DFT results

With r2SCAN, we obtain for La4AgIn12 intermetallic [Im-3m, #229] a states at the Fermi level per eV per atom of its element (La 5d) of 0.56, a states at the Fermi level per eV per atom of its element (La 4f) of 0.15, a states at the Fermi level per eV per atom of its element (Ag 4d) of 0.072, a states at the Fermi level per eV per atom of its element (In 5s) of 0.091 and a states at the Fermi level per eV per atom of its element (In 5p) of 0.27.
Calculations on Fr2MgZn3F12 [R-3m] with r2SCAN yield a states at the Fermi level per eV per atom of its element (Zn 3d) of 0.49 and a states at the Fermi level per eV per atom of its element (F 2p) of 0.28.
Calculations on strontium platinum aluminum phosphide (Sr2Pt6AlP) [R-3m, #166] with r2SCAN yield a states at the Fermi level per eV per atom of its element (Sr 4d) of 0.17, a states at the Fermi level per eV per atom of its element (Pt 5d) of 0.36, a states at the Fermi level per eV per atom of its element (Al 3p) of 0.14 and a states at the Fermi level per eV per atom of its element (P 3p) of 0.19.
With r2SCAN, we obtain for La3PdPt2Pb3 intermetallic [P-62m, #189] a states at the Fermi level per eV per atom of its element (La 5d) of 0.42, a states at the Fermi level per eV per atom of its element (La 4f) of 0.064, a states at the Fermi level per eV per atom of its element (Pd 4d) of 0.28, a states at the Fermi level per eV per atom of its element (Pt 5d) of 0.12, a states at the Fermi level per eV per atom of its element (Pb 6s) of 0.068 and a states at the Fermi level per eV per atom of its element (Pb 6p) of 0.34.
With r2SCAN+rVV10, we obtain for yttrium bismuth arsenide (Y3BiAs) [Pnma, #62] a states at the Fermi level per eV per atom of its element (Y 4d) of 0.95, a states at the Fermi level per eV per atom of its element (Bi 6s) of 0.008, a states at the Fermi level per eV per atom of its element (Bi 6p) of 0.048, a states at the Fermi level per eV per atom of its element (As 4s) of 0.010 and a states at the Fermi level per eV per atom of its element (As 4p) of 0.060.
Calculations on Sc2Zr3Ge4 [P21/c] with r2SCAN yield a states at the Fermi level per eV per atom of its element (Sc 3d) of 0.81, a states at the Fermi level per eV per atom of its element (Zr 4d) of 0.99, a states at the Fermi level per eV per atom of its element (Ge 4s) of 0.008 and a states at the Fermi level per eV per atom of its element (Ge 4p) of 0.10.
Calculations on yttrium ruthenium platinum silicide (Y2RuPt3Si4) [P-4m2, #115] with r2SCAN yield a states at the Fermi level per eV per atom of its element (Y 4d) of 0.49, a states at the Fermi level per eV per atom of its element (Ru 4d) of 0.38, a states at the Fermi level per eV per atom of its element (Pt 5d) of 0.12 and a states at the Fermi level per eV per atom of its element (Si 3p) of 0.19.
Calculations on lanthanum magnesium palladium germanide (La2MgPd3Ge4) [P-4m2, #115] with r2SCAN yield a states at the Fermi level per eV per atom of its element (La 5d) of 0.47, a states at the Fermi level per eV per atom of its element (La 4f) of 0.096, a states at the Fermi level per eV per atom of its element (Pd 4d) of 0.24, a states at the Fermi level per eV per atom of its element (Ge 4s) of 0.055 and a states at the Fermi level per eV per atom of its element (Ge 4p) of 0.40.
With r2SCAN, we obtain for Cu3Si [I4/mmm] a states at the Fermi level per eV per atom of its element (Cu 3d) of 0.087 and a states at the Fermi level per eV per atom of its element (Si 3p) of 0.42.
Calculations on Sr6ZnGa3 intermetallic [P2_1/m, #11] with r2SCAN yield a states at the Fermi level per eV per atom of its element (Sr 4d) of 0.79, a states at the Fermi level per eV per atom of its element (Zn 3d) of 0.003, a states at the Fermi level per eV per atom of its element (Ga 4s) of 0.032 and a states at the Fermi level per eV per atom of its element (Ga 4p) of 0.85.
With r2SCAN, we obtain for V5W6Mo [Immm] a states at the Fermi level per eV per atom of its element (V 3d) of 0.58, a states at the Fermi level per eV per atom of its element (W 5d) of 0.39 and a states at the Fermi level per eV per atom of its element (Mo 4d) of 0.27.
Calculations on zirconium chromium boride (Zr2CrB6) [P6/mmm, #191] with r2SCAN yield a states at the Fermi level per eV per atom of its element (Zr 4d) of 0.22, a states at the Fermi level per eV per atom of its element (Cr 3d) of 0.57 and a states at the Fermi level per eV per atom of its element (B 2p) of 0.046.
Calculations on BaLaGa intermetallic [P4/nmm, #129] with r2SCAN yield a states at the Fermi level per eV per atom of its element (Ba 5d) of 0.18, a states at the Fermi level per eV per atom of its element (La 5d) of 0.42, a states at the Fermi level per eV per atom of its element (La 4f) of 0.036, a states at the Fermi level per eV per atom of its element (Ga 4s) of 0.003 and a states at the Fermi level per eV per atom of its element (Ga 4p) of 0.36.
With r2SCAN, we obtain for Mg5Rh2Ag intermetallic [Pbam, #55] a states at the Fermi level per eV per atom of its element (Rh 4d) of 0.74 and a states at the Fermi level per eV per atom of its element (Ag 4d) of 0.037.
Calculations on lutetium ruthenium boride (LuRuB4) [Pbam, #55] with r2SCAN yield a states at the Fermi level per eV per atom of its element (Lu 5d) of 0.11, a states at the Fermi level per eV per atom of its element (Lu 4f) of 0.004, a states at the Fermi level per eV per atom of its element (Ru 4d) of 0.40 and a states at the Fermi level per eV per atom of its element (B 2p) of 0.074.
Calculations on SrIr2GeSi [I4mm, #107] with r2SCAN yield a states at the Fermi level per eV per atom of its element (Sr 4d) of 0.20, a states at the Fermi level per eV per atom of its element (Ir 5d) of 0.21, a states at the Fermi level per eV per atom of its element (Ge 4s) of 0.027, a states at the Fermi level per eV per atom of its element (Ge 4p) of 0.19 and a states at the Fermi level per eV per atom of its element (Si 3p) of 0.14.
With r2SCAN, we obtain for Sr3Pd4Ge4 [I-43m] a states at the Fermi level per eV per atom of its element (Sr 4d) of 0.49, a states at the Fermi level per eV per atom of its element (Pd 4d) of 0.39, a states at the Fermi level per eV per atom of its element (Ge 4s) of 0.036 and a states at the Fermi level per eV per atom of its element (Ge 4p) of 0.68.
With r2SCAN, we obtain for strontium nickel tin antimonide (SrNi2SnSb) [P4/nmm, #129] a states at the Fermi level per eV per atom of its element (Sr 4d) of 0.40, a states at the Fermi level per eV per atom of its element (Ni 3d) of 0.62, a states at the Fermi level per eV per atom of its element (Sn 5s) of 0.033, a states at the Fermi level per eV per atom of its element (Sn 5p) of 0.31, a states at the Fermi level per eV per atom of its element (Sb 5s) of 0.024 and a states at the Fermi level per eV per atom of its element (Sb 5p) of 0.47.
With r2SCAN, we obtain for Sr2MgPt4Ga3 [P-4m2] a states at the Fermi level per eV per atom of its element (Sr 4d) of 0.41, a states at the Fermi level per eV per atom of its element (Pt 5d) of 0.27, a states at the Fermi level per eV per atom of its element (Ga 4s) of 0.078 and a states at the Fermi level per eV per atom of its element (Ga 4p) of 0.50.
Calculations on Ca2C2H [C2/c, #15] with r2SCAN yield a states at the Fermi level per eV per atom of its element (Ca 3d) of 0.51, a states at the Fermi level per eV per atom of its element (C 2p) of 0.27 and a states at the Fermi level per eV per atom of its element (H 1s) of 0.005.
With r2SCAN, we obtain for EuMo6Se8 [R-3] a states at the Fermi level per eV per atom of its element (Eu 5d) of 0.099, a states at the Fermi level per eV per atom of its element (Eu 4f) of 3.63, a states at the Fermi level per eV per atom of its element (Mo 4d) of 0.61 and a states at the Fermi level per eV per atom of its element (Se 4p) of 0.25.
With r2SCAN, we obtain for Ti2Co3Zn intermetallic [P4/mmm, #123] a states at the Fermi level per eV per atom of its element (Ti 3d) of 0.80, a states at the Fermi level per eV per atom of its element (Co 3d) of 0.37 and a states at the Fermi level per eV per atom of its element (Zn 3d) of 0.013.
Calculations on Cr6CN [P-1, #2] with r2SCAN yield a states at the Fermi level per eV per atom of its element (Cr 3d) of 0.30, a states at the Fermi level per eV per atom of its element (C 2p) of 0.046 and a states at the Fermi level per eV per atom of its element (N 2p) of 0.026.
Calculations on Y2AuSn intermetallic [P2_1/m, #11] with r2SCAN yield a states at the Fermi level per eV per atom of its element (Y 4d) of 1.16, a states at the Fermi level per eV per atom of its element (Au 5d) of 0.075, a states at the Fermi level per eV per atom of its element (Sn 5s) of 0.018 and a states at the Fermi level per eV per atom of its element (Sn 5p) of 0.17.